Calculated properties

Calculations on a lone Co adatom on the Mn-alloyed Cu(100) surface, with Mn in 25% of top-layer sites with GGA-PBEsol (remark: the added element's arrangement is assumed) yield an energy change on exchange with a surface atom of -0.212 eV.